## BaHf2O5 (C2/m), P substituting for O (site 5 of 8), 1 in 30
HSE06 results
remark: doubtful: it includes the strain energy of another functional's geometry
energy of substitution: 6.51 eV